Formula, System, Functional, Remark, Quadrupole coupling C_Q of ¹⁷O [MHz]
amorphous InGaZnO₄, "O atom (bonded to 1 In, 1 Ga and 2 Zn; 2.98 Å from the defect) at an O vacancy holding one H (charge +1; as H on metal; the missing O was bonded to 2 Ga and 1 Zn; nearest metals Ga at 1.8 Å, Zn at 2.0 Å, Ga at 2.8 Å, In at 2.9 Å and In at 3.4 Å)", HSE06 on r2SCAN geometries, such values missed their lab check; a learned potential made the glass; includes a lasting rearrangement of the glass, -3.57